With LDA, we obtain for polar Pca2₁ HfO2 with cation-site fractions of 3.12% Sr and 6.25% Nb (zero external stress, one special quasi-random Hf29Nb2SrO64 cell, domain-wall-free switching with interchange of the spacer and polar layers) (remark: the same calculation in r2SCAN+rVV10 missed its lab check; another path to the same state is lower; real films switch at far lower fields) an intrinsic coercive field from the path's steepest slope (forward) of 18.0 MV/cm and an intrinsic coercive field from the path's steepest slope (backward) of 17.1 MV/cm. With r2SCAN+rVV10, we obtain for a Hf atom (in C4H13HfN2O; bonded to 2 N and O, and to 2 O of the surface) of the adsorbed product of the step O-Hf(NMe2)3* + H2O → O-Hf(NMe2)2(OH)* + HNMe2 (earlier: Hf(NMe2)4 binds at O-H and loses NMe2 as HNMe2) on amorphous HfO2 with 6.7 OH per nm² (coverage 0.84 per nm²) (remark: one small patch, and a learned potential made the glass; the product may have lower forms) a shortest bond length Hf-N of 2.04 Å, a longest bond length Hf-N of 2.23 Å, a bond length Hf-O of 2.10 Å, a shortest bond length Hf-O (to the surface) of 1.89 Å, a longest bond length Hf-O (to the surface) of 2.18 Å and a height above the adsorbate-free surface's top heavy atom of 0.0 Å.